* melt-quenched amorphous InGaZnO₄ (quench rate 3 K/ps), Zn atom (bonded to 4 O; 3.86 Å from the defect) at an O vacancy holding one H (charge +1; as H on metal; the missing O was bonded to 2 Ga and 2 Zn; nearest metals Zn at 1.6 Å, Zn at 2.2 Å, Ga at 2.3 Å, Ga at 2.6 Å and Ga at 3.5 Å): r²SCAN (remark: not checked against measurements; a learned potential made the glass; without the cell's charged background, about 0.2 eV higher per unit of positive charge; with the core hole its sign may differ) Zn 1s binding energy shift in the initial-state approximation, relative to the Zn mean in the pristine film 0.04 eV, initial-state contribution to the Zn 1s binding energy shift, referenced to the same atom with no defect present -0.20 eV
* In-Zn-O in the amorphous phase (In:Zn at. ratio 1:3), Zn atom (bonded to 4 O; 2.81 Å from the defect) at an O vacancy holding two H (charge +2; as one H on metal and a hydroxyl; the missing O was bonded to 2 In and 2 Zn; nearest metals Zn at 1.8 Å, Zn at 2.3 Å, In at 2.5 Å, In at 2.6 Å and Zn at 2.8 Å): r²SCAN (remark: not checked against measurements; a learned potential made the glass; without the cell's charged background, about 0.2 eV higher per unit of positive charge; with the core hole its sign may differ) Zn 1s binding energy shift in the initial-state approximation, relative to the Zn mean in the pristine film 0.13 eV, initial-state contribution to the Zn 1s binding energy shift, referenced to the same atom with no defect present 0.34 eV
* amorphous In-Ga-Zn oxide (In:Ga:Zn = 1:1:2), Zn atom (bonded to 4 O; 3.31 Å from the defect) at interstitial H (charge -1; as a hydroxyl; nearest metals Zn at 2.5 Å, Zn at 2.5 Å, Zn at 2.6 Å, Ga at 2.7 Å and In at 2.8 Å): r²SCAN (remark: not checked against measurements; a learned potential made the glass; metals trap two of the electrons, and in HSE06 such forms are almost never as stable as charge +1; includes a lasting rearrangement of the glass; without the cell's charged background, about 0.2 eV higher per unit of positive charge; with the core hole its sign may differ) Zn 1s binding energy shift in the initial-state approximation, relative to the Zn mean in the pristine film -0.34 eV, initial-state contribution to the Zn 1s binding energy shift, referenced to the same atom with no defect present -0.16 eV
* a-InGaZnO (In:Ga:Zn = 4:2:3), Zn atom (bonded to 5 O; 3.50 Å from the defect) at an O vacancy holding one H (charge +1; as H on metal; the missing O was bonded to 1 In, 1 Ga and 1 Zn; nearest metals Ga at 1.9 Å, Zn at 2.3 Å, In at 2.6 Å, Zn at 3.0 Å and In at 3.5 Å): r²SCAN (remark: not checked against measurements; a learned potential made the glass; without the cell's charged background, about 0.2 eV higher per unit of positive charge; with the core hole its sign may differ) Zn 1s binding energy shift in the initial-state approximation, relative to the Zn mean in the pristine film 0.10 eV, initial-state contribution to the Zn 1s binding energy shift, referenced to the same atom with no defect present 0.10 eV
* amorphous In-Ga-Zn oxide (In:Ga:Zn = 1:3:6), Zn atom (bonded to 5 O; 3.02 Å from the defect) at an O vacancy holding one H (charge -1; as H on metal; the missing O was bonded to 1 In, 2 Ga and 1 Zn; nearest metals Ga at 1.7 Å, Ga at 1.7 Å, Zn at 1.9 Å, In at 2.6 Å and Ga at 3.2 Å): r²SCAN (remark: not checked against measurements; a learned potential made the glass; metals trap two of the electrons, and in HSE06 such forms are almost never as stable as charge +1; without the cell's charged background, about 0.2 eV higher per unit of positive charge; with the core hole its sign may differ) Zn 1s binding energy shift in the initial-state approximation, relative to the Zn mean in the pristine film -0.48 eV, initial-state contribution to the Zn 1s binding energy shift, referenced to the same atom with no defect present -0.05 eV
* amorphous In-Ga-Zn oxide (In:Ga:Zn = 1:1:4), Zn atom (bonded to 4 O; 2.80 Å from the defect) at interstitial H (charge +1; as a hydroxyl; nearest metals Zn at 2.4 Å, Zn at 2.4 Å, Zn at 2.5 Å, Zn at 2.7 Å and Zn at 2.8 Å): r²SCAN (remark: not checked against measurements; a learned potential made the glass; without the cell's charged background, about 0.2 eV higher per unit of positive charge; with the core hole its sign may differ) Zn 1s binding energy shift in the initial-state approximation, relative to the Zn mean in the pristine film -0.31 eV, initial-state contribution to the Zn 1s binding energy shift, referenced to the same atom with no defect present -0.13 eV